We ran r2SCAN+rVV10 on the band of the symmetric Si-H stretch of SiH3 bonded to Si (one mode per cell) at the reacting site after the step SiH4(g) → SiH3* + H* (at the two atoms of one dimer (bare Si and bare Si)) on silicon (001) (clean, 2x1 reconstruction) (2.4 nm² supercell) (remark: the product may have lower forms) and found that its ⟨d⟩ of the stretching bonds is 1.486 angstrom and its Cartesian harmonic force constant k coupling the two atoms along their bond is 16.6 eV/Å². When the band of the Si-O stretch of O bonded to Hf and Si (mixed with the Hf-O stretch of O bonded to Hf and Si; one mode per cell) at the reacting site after the step O-HfCl3* + H2O → O-HfCl2(OH)* + HCl (earlier: HfCl4 binds at O-H and loses Cl as HCl) on hydroxylated α-cristobalite SiO$_{2}$(101) (single silanols, 4.9 OH/nm²) (1.6 nm² supercell) is calculated with r2SCAN+rVV10 (remark: the product may have lower forms), the ⟨d⟩ of the stretching bonds is 1.622 angstrom, the Cartesian harmonic force constant k coupling the two atoms along their bond is 23.7 eV/Å² and the weight of the assigned motion in the band is 44 %.